Computed values

Rb2BaNb2O7 (space group C2/m) / r2SCAN / particle elongation (Gibbs–Wulff construction): 1.03 / flatness of the minimum-surface-energy crystal shape: 3.94 / largest {hkl} Wulff area fraction: 69 % / ⟨γ⟩_Wulff: 0.33 J/m2 / ΔE<sub>f</sub> (5 nm particle): -2.805 eV atom⁻¹ / sphericity of the Wulff shape: 0.66
Sc<sub>5</sub>Bi<sub>4</sub>Se (space group I4/mmm) / r²SCAN+rVV10 / particle elongation (Gibbs–Wulff construction): 1 / flatness of the minimum-surface-energy crystal shape: 1 / ⟨γ⟩_Wulff: 0.585 J/m2 / ΔE<sub>f</sub> (5 nm particle): -0.886 eV atom⁻¹ / sphericity of the Wulff shape: 0.81
BaEuN2 (space group C2/m) / r²SCAN+rVV10 / particle elongation (Gibbs–Wulff construction): 1 / flatness of the minimum-surface-energy crystal shape: 1.13 / largest {hkl} Wulff area fraction: 44 % / ⟨γ⟩_Wulff: 0.695 J/m2 / ΔE<sub>f</sub> (5 nm particle): -0.766 eV atom⁻¹ / sphericity of the Wulff shape: 0.89
BaTi<sub>4</sub>O<sub>9</sub> (space group Pmmn) / r2SCAN / particle elongation (Gibbs–Wulff construction): 1.06 / flatness of the minimum-surface-energy crystal shape: 1.41 / largest {hkl} Wulff area fraction: 42 % / ⟨γ⟩_Wulff: 0.828 J/m2 / ΔE<sub>f</sub> (5 nm particle): -3.280 eV atom⁻¹ / sphericity of the Wulff shape: 0.85
Sr3Ga2O6 (space group I4/mmm) / r2SCAN / particle elongation (Gibbs–Wulff construction): 1 / flatness of the minimum-surface-energy crystal shape: 1.16 / largest {hkl} Wulff area fraction: 36 % / ⟨γ⟩_Wulff: 0.91 J/m2 / ΔE<sub>f</sub> (5 nm particle): -2.548 eV atom⁻¹ / sphericity of the Wulff shape: 0.915
Nb<sub>3</sub>W(PO<sub>4</sub>)<sub>6</sub> (space group R3) / r2SCAN (remark: with most of the surface rearranged) / particle elongation (Gibbs–Wulff construction): 1 / flatness of the minimum-surface-energy crystal shape: 1.236 / largest {hkl} Wulff area fraction: 54 % / ⟨γ⟩_Wulff: 0.81 J/m2 / ΔE<sub>f</sub> (5 nm particle): -2.411 eV atom⁻¹ / sphericity of the Wulff shape: 0.91
Ti<sub>6</sub>Co<sub>5</sub>Cu (space group Immm) / r2SCAN / particle elongation (Gibbs–Wulff construction): 1 / flatness of the minimum-surface-energy crystal shape: 1.01 / ⟨γ⟩_Wulff: 2.198 J/m2 / ΔE<sub>f</sub> (5 nm particle): -0.096 eV atom⁻¹ / sphericity of the Wulff shape: 0.92
Co<sub>9</sub>Ge<sub>4</sub>B<sub>2</sub> (space group I-42m) / r2SCAN / particle elongation (Gibbs–Wulff construction): 1.051 / flatness of the minimum-surface-energy crystal shape: 1 / largest {hkl} Wulff area fraction: 33 % / ⟨γ⟩_Wulff: 1.76 J/m2 / ΔE<sub>f</sub> (5 nm particle): 0.043 eV atom⁻¹ / sphericity of the Wulff shape: 0.94
Na<sub>2</sub>Sn<sub>3</sub>I<sub>8</sub> (space group C2/m) / r²SCAN+rVV10 (remark: with most of the surface rearranged) / particle elongation (Gibbs–Wulff construction): 1.044 / flatness of the minimum-surface-energy crystal shape: 1.44 / largest {hkl} Wulff area fraction: 21 % / ⟨γ⟩_Wulff: 0.17 J/m2 / ΔE<sub>f</sub> (5 nm particle): -0.730 eV atom⁻¹ / sphericity of the Wulff shape: 0.92
Sr2Pd2In (space group C2/c) / r²SCAN+rVV10 / particle elongation (Gibbs–Wulff construction): 1.04 / flatness of the minimum-surface-energy crystal shape: 1 / largest {hkl} Wulff area fraction: 18 % / ⟨γ⟩_Wulff: 0.915 J/m2 / ΔE<sub>f</sub> (5 nm particle): -0.515 eV atom⁻¹ / sphericity of the Wulff shape: 0.96
RbMgPO<sub>4</sub> (space group Pnma) / r2SCAN / particle elongation (Gibbs–Wulff construction): 1.09 / flatness of the minimum-surface-energy crystal shape: 1.36 / largest {hkl} Wulff area fraction: 45 % / ⟨γ⟩_Wulff: 0.59 J/m2 / ΔE<sub>f</sub> (5 nm particle): -2.626 eV atom⁻¹ / sphericity of the Wulff shape: 0.917
CaCu<sub>4</sub>P<sub>2</sub> (space group P4<sub>2</sub>/mnm) / r2SCAN / particle elongation (Gibbs–Wulff construction): 1 / flatness of the minimum-surface-energy crystal shape: 1.08 / ⟨γ⟩_Wulff: 1.04 J/m2 / ΔE<sub>f</sub> (5 nm particle): -0.398 eV atom⁻¹ / sphericity of the Wulff shape: 0.95 / proportion of the equilibrium crystal habit covered by {001} faces: 2.1 %
CdAs<sub>4</sub> (space group P2<sub>1</sub>/c) / r²SCAN+rVV10 / particle elongation (Gibbs–Wulff construction): 1.06 / flatness of the minimum-surface-energy crystal shape: 1.28 / largest {hkl} Wulff area fraction: 22 % / ⟨γ⟩_Wulff: 0.579 J/m2 / ΔE<sub>f</sub> (5 nm particle): 0.038 eV atom⁻¹ / sphericity of the Wulff shape: 0.93
Zr<sub>3</sub>O<sub>2</sub> (space group R-3c) / r2SCAN / particle elongation (Gibbs–Wulff construction): 1.05 / flatness of the minimum-surface-energy crystal shape: 1 / ⟨γ⟩_Wulff: 1.70 J/m2 / ΔE<sub>f</sub> (5 nm particle): -2.096 eV atom⁻¹ / sphericity of the Wulff shape: 0.95
TiNb3O6 (space group R-3) / r2SCAN / particle elongation (Gibbs–Wulff construction): 1.483 / flatness of the minimum-surface-energy crystal shape: 1 / largest {hkl} Wulff area fraction: 99 % / ⟨γ⟩_Wulff: 0.92 J/m2 / ΔE<sub>f</sub> (5 nm particle): -2.674 eV atom⁻¹
weberite-type La3TaO7 (space group Cmcm) / r2SCAN / particle elongation (Gibbs–Wulff construction): 1.11 / flatness of the minimum-surface-energy crystal shape: 1.05 / largest {hkl} Wulff area fraction: 50 % / ⟨γ⟩_Wulff: 0.97 J/m2 / ΔE<sub>f</sub> (5 nm particle): -3.523 eV atom⁻¹ / sphericity of the Wulff shape: 0.88
YZrNi2 (space group P21/m) / r2SCAN / particle elongation (Gibbs–Wulff construction): 1.17 / flatness of the minimum-surface-energy crystal shape: 1.03 / largest {hkl} Wulff area fraction: 21 % / ⟨γ⟩_Wulff: 1.481 J/m2 / ΔE<sub>f</sub> (5 nm particle): -0.190 eV atom⁻¹ / sphericity of the Wulff shape: 0.93
Y3MgO (space group Pm-3m) / r2SCAN / particle elongation (Gibbs–Wulff construction): 1 / flatness of the minimum-surface-energy crystal shape: 1 / largest {hkl} Wulff area fraction: 41 % / ⟨γ⟩_Wulff: 1.122 J/m2 / ΔE<sub>f</sub> (5 nm particle): -1.109 eV atom⁻¹ / sphericity of the Wulff shape: 0.96
Sc<sub>3</sub>TiN<sub>4</sub> (space group Cmmm) / r2SCAN / particle elongation (Gibbs–Wulff construction): 1.04 / flatness of the minimum-surface-energy crystal shape: 1 / ⟨γ⟩_Wulff: 1.37 J/m2 / ΔE<sub>f</sub> (5 nm particle): -1.984 eV atom⁻¹ / sphericity of the Wulff shape: 0.81
ZrMoAl (space group Amm2) / r2SCAN / particle elongation (Gibbs–Wulff construction): 1.05 / flatness of the minimum-surface-energy crystal shape: 1.04 / ⟨γ⟩_Wulff: 2.18 J/m2 / ΔE<sub>f</sub> (5 nm particle): -0.066 eV atom⁻¹ / sphericity of the Wulff shape: 0.97
MnGa<sub>4</sub>O<sub>8</sub> (space group C2/m) / r2SCAN / particle elongation (Gibbs–Wulff construction): 1.14 / flatness of the minimum-surface-energy crystal shape: 1.427 / largest {hkl} Wulff area fraction: 37 % / ⟨γ⟩_Wulff: 1.25 J/m2 / ΔE<sub>f</sub> (5 nm particle): -1.946 eV atom⁻¹ / sphericity of the Wulff shape: 0.89
eta-Ti<sub>4</sub>Cu<sub>2</sub>O / r2SCAN / particle elongation (Gibbs–Wulff construction): 1 / flatness of the minimum-surface-energy crystal shape: 1 / ⟨γ⟩_Wulff: 2.166 J/m2 / ΔE<sub>f</sub> (5 nm particle): -0.752 eV atom⁻¹ / sphericity of the Wulff shape: 0.98
ZnMnCl<sub>4</sub> (space group R-3m) / r²SCAN+U+rVV10 (remark: with most of the surface rearranged) / particle elongation (Gibbs–Wulff construction): 1 / flatness of the minimum-surface-energy crystal shape: 1.911 / largest {hkl} Wulff area fraction: 37 % / ⟨γ⟩_Wulff: 0.25 J/m2 / ΔE<sub>f</sub> (5 nm particle): -1.432 eV atom⁻¹ / sphericity of the Wulff shape: 0.89
Sm<sub>3</sub>BiO<sub>6</sub> (space group R-3) / r2SCAN / particle elongation (Gibbs–Wulff construction): 1 / flatness of the minimum-surface-energy crystal shape: 1.01 / largest {hkl} Wulff area fraction: 21 % / ⟨γ⟩_Wulff: 0.93 J/m2 / ΔE<sub>f</sub> (5 nm particle): -2.951 eV atom⁻¹ / sphericity of the Wulff shape: 0.95
Ca8Y (space group I4/mmm) / r2SCAN / particle elongation (Gibbs–Wulff construction): 1.12 / flatness of the minimum-surface-energy crystal shape: 1 / ⟨γ⟩_Wulff: 0.48 J/m2 / ΔE<sub>f</sub> (5 nm particle): 0.215 eV atom⁻¹ / sphericity of the Wulff shape: 0.92
Sc<sub>6</sub>RuBi<sub>2</sub> (space group P-62m) / r²SCAN+rVV10 / particle elongation (Gibbs–Wulff construction): 1.25 / flatness of the minimum-surface-energy crystal shape: 1 / largest {hkl} Wulff area fraction: 34 % / ⟨γ⟩_Wulff: 1.21 J/m2 / ΔE<sub>f</sub> (5 nm particle): -0.396 eV atom⁻¹ / sphericity of the Wulff shape: 0.96
Sn2O3 (space group R-3) / r2SCAN / particle elongation (Gibbs–Wulff construction): 1 / largest {hkl} Wulff area fraction: 91 %
zircon-type HfSiO<sub>4</sub> / r2SCAN / particle elongation (Gibbs–Wulff construction): 1.42 / flatness of the minimum-surface-energy crystal shape: 1 / largest {hkl} Wulff area fraction: 53 % / ⟨γ⟩_Wulff: 1.41 J/m2 / ΔE<sub>f</sub> (5 nm particle): -3.324 eV atom⁻¹ / sphericity of the Wulff shape: 0.897
Sc5N4 (space group R-3m) / r2SCAN / particle elongation (Gibbs–Wulff construction): 1 / flatness of the minimum-surface-energy crystal shape: 1.055 / ⟨γ⟩_Wulff: 1.37 J/m2 / ΔE<sub>f</sub> (5 nm particle): -1.782 eV atom⁻¹
Ba<sub>3</sub>Ir<sub>2</sub>O<sub>7</sub> (space group I4/mmm) / r2SCAN / particle elongation (Gibbs–Wulff construction): 1 / largest {hkl} Wulff area fraction: 46 % / ⟨γ⟩_Wulff: 0.64 J/m2
GdLu<sub>3</sub>S<sub>6</sub> (space group P2<sub>1</sub>/m) / r2SCAN / particle elongation (Gibbs–Wulff construction): 1.1 / flatness of the minimum-surface-energy crystal shape: 1.13 / largest {hkl} Wulff area fraction: 26 % / ⟨γ⟩_Wulff: 0.74 J/m2 / ΔE<sub>f</sub> (5 nm particle): -2.199 eV atom⁻¹ / sphericity of the Wulff shape: 0.90
BiTh<sub>3</sub>Te<sub>2</sub> (space group P4/mmm) / r²SCAN+rVV10 / particle elongation (Gibbs–Wulff construction): 1.01 / flatness of the minimum-surface-energy crystal shape: 1 / ⟨γ⟩_Wulff: 1.035 J/m2 / ΔE<sub>f</sub> (5 nm particle): -0.848 eV atom⁻¹ / sphericity of the Wulff shape: 0.93